| Crystal | Space group | System | Method | Result | experimental value |
|---|---|---|---|---|---|
| Ti6Zr3CN2 | C2/m | +2.4% (001) biaxial strain | PET-MAD-S 1.6 (machine-learned potential) | lowest optical phonon at the zone centre (negative if imaginary) 126.4 cm⁻¹ | - |
| zircon-type ZrSiO4 | - | - | TPSSh | calculated band gap 5.82 eV | band gap 6.5 eV (body-centred tetragonal, approximate) |
| PdAl2 | Fm-3m | +6.75% shear strain between [110] and [001] | HSE12 | lowest optical phonon at the zone centre (negative if imaginary) 225.0 cm⁻¹ | - |
| Al2Mg2S3Te2 | P-3m1 | - | HSE06+D3 | volume 23.9 Å³ per atom | - |